Calculations on the adsorbed Ta(CH3O)N species on the N-terminated (10-11) facet of ε-phase TaN with rev-vdW-DF2 yield a smallest bond length between Ta of the adsorbate and N of the surface of 1.99 Å, a shortest Ta(adsorbate)–Ta(surface) bond length of 2.86 Å, a smallest bond length between N of the adsorbate and Ta of the surface of 2.09 Å, an intramolecular C–H bond length of the adsorbed species of 1.10 Å, an intramolecular Ta–O bond length of the adsorbed species of 1.89 Å and an intramolecular C–O bond length of the adsorbed species of 1.41 Å.